Simulation summary

When the Σ29 (730)[001] symmetric tilt grain boundary in fcc Ir is calculated with RPBE (remark: not checked against measurements), the work of separation is 3.92 J/m².
When a surface Ru atom (bonded to O and 9 Ru; 1.1 Å below the surface's top heavy atom; one of 12 alike) of Ru(0001), with a quarter layer of O in hcp hollows (2×2) is calculated with r2SCAN ΔSCF on r2SCAN+rVV10 geometries, the core-level Ru 3d5/2 binding energy (from the Fermi level, calibrated to one measured line) is 280.10 eV, the core-level Ru 3d5/2 binding-energy shift (relative to the substrate's own line) is 0.10 eV, the initial-state part of the Ru 3d5/2 shift (relative to the substrate's own line) is 0.16 eV and the final-state (screening) part of the Ru 3d5/2 shift (relative to the substrate's own line) is -0.06 eV.
When S on N's site next to a vacancy of N in wurtzite GaN in P63mc (charge 0) is calculated with r2SCAN meta-GGA (remark: such values missed their lab check, which had only other elements), the initial-state Ga 2p binding-energy shift from the perfect crystal (one atom 1.4 Å from the defect's centre) is 0.26 eV, the initial-state Ga 2p binding-energy shift from the perfect crystal (mean over 2 atoms 2.4 Å from the defect's centre) is -0.04 eV, the initial-state Ga 2p binding-energy shift from the perfect crystal (one atom 2.5 Å from the defect's centre) is 0.40 eV, the initial-state Ga 2p binding-energy shift from the perfect crystal (one atom 3.2 Å from the defect's centre) is 0.04 eV and the initial-state Ga 2p binding-energy shift from the perfect crystal (mean over 2 atoms 3.4 Å from the defect's centre) is 0.54 eV.
We ran CCSD(T)//ωB97X-D3(BJ) on the gas-phase dissociative electron attachment e⁻ + BH(OMe)2 → B(OMe)2 + H⁻ (remark: not checked against measurements) and found that its thermochemical threshold energy at 0 K is 3.85 eV.
When interstitial hydrogen in amorphous indium gallium zinc oxide (In:Ga:Zn = 1:3:2) (5-site average, 1 In and 2 Zn neighboring the hydroxyl O, E_F = E_C, ½H2 reference) is calculated with HSE06 hybrid DFT (remark: a learned potential made the glass; not checked against measurements), the formation energy (charge +1) is -0.40 eV.
When an In atom (bonded to 5 O; to 6 O without the defect; 2.44 Å from the defect) at an O vacancy (charge +2; the missing O was bonded to 4 In; nearest metals In at 2.2 Å, In at 2.4 Å, In at 2.4 Å, In at 2.4 Å and Zn at 3.6 Å) in amorphous In-Ga-Zn oxide (In:Ga:Zn = 5:1:3) is calculated with LAK on r2SCAN geometries (remark: such values missed their lab check, which had only other elements; a learned potential made the glass), the quadrupole coupling C_Q of ¹¹⁵In is -162 MHz.
We ran GGA-PBEsol on GaN in the flat-layer P6_3/mmc-type hexagonal structure (planarity imposed), with Zn on 25% and Hf on 25% of cation sites (zero stress, one Ga24Zn12Hf12N48 special quasirandom structure (SQS)) (remark: the same calculation in HSE06 missed its lab check) and found that its calculated band gap (counting any defect levels) is 0.95 eV.
We ran r2SCAN+rVV10 on SiF4 adsorbed on amorphous SiO2 with 4.1 Si-CH3 per nm² (coverage 0.69 per nm², intact) (remark: one small patch, and a learned potential made the glass) and found that its deformation energy of the surface is 0.02 eV, its deformation energy of the adsorbate is 0.01 eV, its interaction energy of the deformed adsorbate and surface is -0.45 eV, its nonlocal dispersion term of the adsorption energy is -0.28 eV, its zero-point energy change on adsorption is 0.02 eV and its highest harmonic wavenumber of the adsorbate is 1033 cm-1.
We ran r2SCAN meta-GGA on an O atom (bonded to 4 In; to 3 In without the defect; 3.99 Å from the defect) at interstitial H (charge -1; as H on metal; nearest metals In at 1.8 Å, In at 1.9 Å, Ga at 2.8 Å, Ga at 3.2 Å and In at 3.5 Å) in amorphous indium gallium oxide with an atomic In:Ga ratio of 3:1 (remark: not checked against measurements; a learned potential made the glass; usually not the lowest form at this charge; without the cell's charged background, about 0.2 eV higher per unit of positive charge; with the core hole its sign may differ) and found that its initial-state O 1s binding-energy shift (relative to its element's mean in the defect-free film) is -0.64 eV and its initial-state O 1s binding-energy shift (relative to the same atom without the defect) is 0.36 eV.
When N interstitial at the 1/2⟨110⟩ edge dislocation in Al in Fm-3m, #225 (b = 1/2⟨110⟩, line direction ⟨112⟩, slip plane (111), defect spacing of 9.8 Å along the line) is calculated with GGA-PBEsol, the distance from N to its nearest atom (at the core) is 1.89 Å, the Löwdin charge of N (at the core) is -0.91 e, the distance of its best site from the core's centre is 2.7 Å and the excess Voronoi volume of its best site in the clean core is 5.7 %.
We ran r2SCAN meta-GGA on an O atom (bonded to 4 In at 2.13 to 2.37 Å) in In2O3 (amorphous) (defect-free, melt-quenched sample 2) (remark: such values missed their lab check; a learned potential made the glass) and found that its quadrupole coupling C_Q of ¹⁷O is 1.09 MHz and its field-gradient asymmetry η is 0.67.
We ran PBEsol on rescaled r2SCAN geometries on an unsupported (111) film with a thickness of 0.22 nm, made of Rh in Fm-3m, #225 (thickness of 1 atomic plane) (remark: not checked against measurements) and found that its excess energy over the bulk crystal (0 K) is 2.075 eV/atom and its excess energy per nominal surface area (0 K) is 2.69 J/m².
We ran B3LYP-D4/C-PCM on the first-formed intermediate of the aqueous etch step in which H2O, with the help of H3PO4, breaks the Si-N bond of Si(OH)3-NH2 (a cluster representing silicon nitride) (3 further explicit waters, etchant at 1 mol/L, associative path; at this point: adduct) and found that its Si-N distance (bond to the leaving group) is 1.927 Å.
We ran rev-vdW-DF2 on an ordered monolayer of the amine C6H7N (R-NH2 → RNH2*, R = phenyl) on bare monoclinic HfO2(-111) (4.58 molecules per nm², 2 per cell) (remark: this kind of calculation missed its lab check; protons moved, so the layer isn't quite the equation's product) and found that its monolayer thickness (from the uncoated surface's top atom to the molecules', not counting H) is 4.9 Å.
We ran r2SCAN meta-GGA on an O atom (bonded to 3 In and 1 Zn; 3.28 Å from the defect) at an O vacancy holding one H (charge +1; as H on metal; the missing O was bonded to 2 In, 1 Ga and 1 Zn; nearest metals In at 2.1 Å, Ga at 2.1 Å, In at 2.2 Å, Zn at 2.4 Å and Zn at 3.4 Å) in amorphous InGaZnO_x (In/Ga/Zn molar ratio 4/1/1) (remark: not checked against measurements; a learned potential made the glass; without the cell's charged background, about 0.2 eV higher per unit of positive charge; with the core hole its sign may differ) and found that its initial-state O 1s binding-energy shift (relative to its element's mean in the defect-free film) is 0.65 eV and its initial-state O 1s binding-energy shift (relative to the same atom without the defect) is 0.05 eV.
When the reaction O-[C4H12NSi]* + MoCp2H2 → O-MoH(C5H5)2* + [C4H12NSi]H (MoCp2H2 = bis(cyclopentadienyl)dihydridomolybdenum) at a full inhibitor layer of bis(dimethylamino)dimethylsilane (bound by SiMe2(NMe2)2 + H* → SiC4H12N* + C2H7N; 1.8 per nm²), less one molecule per cell, on amorphous Al2O3 with 7.2 OH per nm² (1.11 nm² cell) is calculated with ωB97M-V//r2SCAN+rVV10 (remark: not checked against measurements; one patch of a glass that a learned potential made; the slab has a lower form), the reaction energy (from the separated reactants to the adsorbed products) is 1.47 eV and the reaction energy (from the separated reactants to the separated products) is 1.98 eV.
When Pt5/Ti(0001) (most stable structure located, not reacted with the substrate) is calculated with RPBE (remark: the same calculation in r2SCAN+rVV10 missed its lab check; a larger cell may hold a lower, longer shape; the slab's magnetism may be an artefact), the energy to detach one atom as an isolated adatom is -0.06 eV.
When a short-circuited TiN(111)/AlN(0001)/TiN(111) capacitor with a wurtzite film and Ti-terminated electrodes (6 cation layers thick, rock-salt TiN strained to match the film, abrupt interfaces, single domain) is calculated with r2SCAN+rVV10 (remark: not checked against measurements), the mean out-of-plane polar cation-anion offset in the bulk is 0.59 Å.
When the reaction SiH3I* → SiH3* + I* on Si-terminated ZrSi2(021) (axes c < a < b) is calculated with optB88-vdW//rev-vdW-DF2 (remark: not checked against measurements), the reaction energy (each species adsorbed separately) is -1.73 eV.
We ran ωB97M-V//ωB97X-D3(BJ) on the GeH⁺ + NH2 dissociation channel of isolated GeH(NH2)⁺ (remark: not checked against measurements) and found that its dissociation energy at 0 K is 2.72 eV.
When Au on Ga's site in InGaZnO4 in P2/m (with its cations ordered, in its lowest form at each charge) is calculated with r2SCAN meta-GGA (remark: not checked against measurements), the relaxation volume (charge 0) is 8.6 Å³, the slope of the formation energy with tensile biaxial strain in the (001) plane (charge 0) is -146 meV/% and the slope of the formation energy with tensile strain under uniaxial stress along [100] (charge 0) is 6 meV/%.
When a germanium substitutional complexed with a silicon self-interstitial (Ge(Si)–Si(i)) in Si (charge -1, spin 1/2, about Cs symmetry, nucleus: Si with 3 Si at 2.29 to 2.47 Å and 1 Ge at 2.50 Å, part of the defect, 2.5 Å from the atom with the most spin) is calculated with PBEsol on HSE06 geometries (remark: probably depends on the cell's size; sensitive to the k-mesh), the net spin on the atom (in its Voronoi cell) is 0.088 electrons.
When single Au atom on freestanding pristine monolayer GaS (at the highest point of the minimum-energy path through the sheet) is calculated with r2SCAN+rVV10, the distance from the sheet's mid-plane is 1.57 Å, the Bader charge of Au is -0.11 e, the Hirshfeld moment of Au is 0.07 μB, the net spin moment is 1 μB, the shortest Au-S distance is 2.31 Å and the shortest Au-Ga distance is 2.41 Å.
We ran B3LYP-D4/C-PCM on Si–C scission (cluster: Si(OSiH3)(OH)2-CH3, model for: low-k OSG, etchant: aq. HF2⁻) (plus 3 explicit H2O, etchant conc. 1 M, proceeding associatively) (remark: this method missed its lab check) and found that its Gibbs energy rise at 25 °C (between the two points that set ωB97M-V's barrier) is 180.4 kJ/mol.
When Ge-doped polar orthorhombic ZrO2 (Pca2₁) with Ge on 6.25% of cation sites ((111) film, in-plane biaxial strain 0%, a single quasi-random Zr30Ge2O64 configuration) is calculated with r2SCAN+rVV10, the effective coordination number of Ge is 5.5, the mean bond length of Ge is 1.913 Å, the effective coordination number of Zr is 6.5, the mean bond length of Zr is 2.134 Å, the effective coordination number of O is 3.2 and the mean bond length of O is 2.114 Å.
When gaseous Si(NHtBu)2 (name: bis(tert-butylamido)silicon) is calculated with binary-encounter-Bethe (BEB) theory on Hartree-Fock orbitals with an ωB97M-V threshold (remark: not checked against measurements), the total electron-impact ionization cross section at 70 eV is 28.6 Å², the total electron-impact ionization cross section at 100 eV is 27.8 Å², the total electron-impact ionization cross section at 200 eV is 22.0 Å², the total electron-impact ionization cross section at 500 eV is 12.8 Å² and the total electron-impact ionization cross section at 1000 eV is 7.75 Å².
When a surface Mo atom (bonded to H and 10 Mo; level with the adsorbate-free surface's top heavy atom) beside reacted AlHMe2 (split into CH3Al (on Mo), H (on Mo) and CH3 (on Mo)) on pristine molybdenum (110) substrate (surface concentration Γ = 0.89 nm⁻²) is calculated with PBEsol ΔSCF on r2SCAN+rVV10 geometries (remark: its lab check passed, but had no case like this; other products may be lower), the core-level Mo 3d5/2 binding energy (from the Fermi level, calibrated to one measured line) is 227.73 eV and the core-level Mo 3d5/2 binding-energy shift (relative to the substrate's own line) is -0.17 eV.
We ran r2SCAN on r2SCAN+rVV10 geometries on the reaction P-O + HF → P-F + H-O of one molecule with one P-O bond in Si32P4O74 supercell representing PSG with Si/P = 8 (for the bond that gave the lowest TS in the search) (remark: barely checked against measurements; the glass is a bond-switching model; probably about 0.2 eV too low, to judge by coupled cluster on molecules; a higher saddle may lie on the way; the molecule is no longer intact at the start; the H passes by way of another atom) and found that its activation barrier (from the molecule's lowest state beside the bond) is 0.76 eV.
When the reaction N2* → 2 N* on Si-terminated C49-TiSi2(021) (axes a < c < b) is calculated with optB88-vdW//rev-vdW-DF2 (remark: the same calculation in rev-vdW-DF2 missed its lab check), the activation barrier from the adsorbed reactant is 0.08 eV and the energy of the transition state relative to the gas-phase reactant is -0.26 eV.
We ran RPBE//r2SCAN+rVV10 on the etch step (*NH)(*O)SiF2 + H2O(g) → (*NH)SiF2(OH) + *OH (H2O breaking the Si-O back bond; once the site has reacted with 1 HF) on amorphous Si2N2O with 1.7 NH2, 3.4 OH and 3.4 NH per nm² (at the Si that starts bonded to F at 1.58, F at 1.60, O at 1.62 and N at 1.68 Å, whose 1.62 Å bond breaks, 1.18 nm² cell) (remark: not checked against measurements; one patch of a glass that a learned potential made; one site of one small amorphous model; the surface is metastable, as it has a lower form) and found that its adsorption energy before reaction (negative if bound) is -0.19 eV and its reaction energy (from the separated reactants to the product, at the best site found) is -0.46 eV.
We ran HSE06 ΔSCF on r2SCAN geometries on a Zn atom (neighbours O at 2.01, 2.03, 2.12 and 2.25 Å; H at 1.71 Å; nearest metal Zn at 2.88 Å; 1.71 Å from the defect) at an O vacancy holding two H (charge 0; as two H on metals; the missing O was bonded to 2 In and 2 Zn; nearest metals In at 2.1 Å, Zn at 2.2 Å, Zn at 2.3 Å, In at 2.3 Å and Zn at 3.3 Å) in amorphous indium zinc oxide with an atomic In:Zn ratio of 2:1 (remark: not checked against measurements; a learned potential made the glass) and found that its core-level Zn 2p binding-energy shift (relative to its element's mean in the defect-free film) is 0.03 eV.
When the reaction [C5H7O2]* + Hf(NMe2)4 → NMe2* + [C5H7O2]Hf(NMe2)3* (Hf(NMe2)4 = tetrakis(dimethylamido)hafnium) at a full inhibitor layer of acetylacetone (enol) (bound by Hacac → C5H7O2* + ½ H2; 2.7 per nm²) on clean (111) surface of copper (surface cell area 1.48 nm², p = 10 Pa) is calculated with transition-state theory on optB88-vdW//r2SCAN+rVV10 (remark: not checked against measurements; an unconfirmed saddle; includes a rearrangement of the surface; with estimated vibrations), the Arrhenius activation energy of the reaction from the adsorbed state (250 °C) is 0.85 eV, the log10 of the rate constant of the reaction from the adsorbed state in s⁻¹ (250 °C) is 4.9 and the log10 of the forward rate per site in s⁻¹, ignoring the reverse reaction (250 °C) is 1.0.